At the DFT (r2SCAN) level, barium calcium ruthenium oxide (Ba3CaRu2O9) (#164) (T = 300 K) shows a lattice thermal conductivity of 4.1 W m-1 K-1, a lattice thermal conductivity κ_l in the absence of isotopic disorder of 4.2 W m-1 K-1, a polycrystalline lattice thermal conductivity (100 nm grain size) of 3.0 W m-1 K-1, a lattice thermal diffusivity of 1.7 mm²/s, a constant-volume volumetric heat capacity ρc_v of 2.41 MJ/(m³ K) and a heat-capacity-weighted anharmonic phonon linewidth as a percentage of frequency of 1.9.
At the DFT (r2SCAN) level, magnesium beryllium nitride (MgBe2N2) (#164) shows an energy above the ground-state hull of 0.0 meV/atom, a cohesive energy E_c of 4.99 eV atom⁻¹ and a calculated density of 3.09 g/cm3.
At the r2SCAN+SOC level, mobile holes (h⁺) in stannite Cu2ZnSiTe4 (remark: The undoped crystal's own electrons and holes change the coefficient by 10 μV/K or more up to 10¹⁹ per cm³ at 600 K and up to 10¹⁹ at 900 K, and the second set's often at heavier doping and lower temperature too. Those values, of which some even have their sign reversed, hang on the gap, and on giving electrons and holes the same relaxation time. r2SCAN usually makes a gap too narrow. HSE06 gives these bands a gap of 0.84 eV) shows a Seebeck coefficient (1e+18 cm⁻³ doping, 300 K) of 417 uV/K, a Seebeck coefficient (1e+19 cm⁻³ doping, 300 K) of 235 uV/K, a Seebeck coefficient (1e+20 cm⁻³ doping, 300 K) of 93 uV/K and a Seebeck coefficient (1e+21 cm⁻³ doping, 300 K) of 35 uV/K.
At the r2SCAN+U level, calcium magnesium vanadium oxide (CaMg6VO8) (#123) shows an rms thermal displacement of O atoms parallel to c at 298 K of 0.070 Å and a square root of the mean-square displacement (MSD) of O along an axis normal to c at 298 K of 0.068 Å.
According to r2SCAN+SOC, mobile holes (h⁺) in BiAsTeSe2 (#160) (remark: The undoped crystal's own electrons and holes change the coefficient by 10 μV/K or more up to 10¹⁸ per cm³ at 300 K, up to 10¹⁹ at 600 K and up to 10²⁰ at 900 K, and the second set's often at heavier doping and lower temperature too. Those values, of which some even have their sign reversed, hang on the gap, and on giving electrons and holes the same relaxation time. r2SCAN usually makes a gap too narrow. HSE06 gives these bands a gap of 0.24 eV) has a Seebeck coefficient (1e+18 cm⁻³ doping, 300 K) of 294 uV/K, a Seebeck coefficient (1e+19 cm⁻³ doping, 300 K) of 228 uV/K, a Seebeck coefficient (1e+20 cm⁻³ doping, 300 K) of 148 uV/K and a Seebeck coefficient (1e+21 cm⁻³ doping, 300 K) of 41 uV/K.
According to DFT (r2SCAN), BaAg2SiS4 (I222) has a constant-volume specific heat capacity at 298 K of 0.353 J/(g K).
According to HSE06+SOC, mobile holes (h⁺) in barium calcium tungsten oxide (#12) has a Seebeck coefficient (1e+18 cm⁻³ doping, 300 K) of 783 uV/K, a Seebeck coefficient (1e+19 cm⁻³ doping, 300 K) of 585 uV/K, a Seebeck coefficient (1e+20 cm⁻³ doping, 300 K) of 387 uV/K and a Seebeck coefficient (1e+21 cm⁻³ doping, 300 K) of 193 uV/K.
At the DFT (r2SCAN) level, Ca4EuO(BO3)3 (Cm) shows an energy above the ground-state hull of 0.0 meV/atom, a cohesive energy E_c of 6.33 eV atom⁻¹ and a calculated density of 3.71 g/cm3.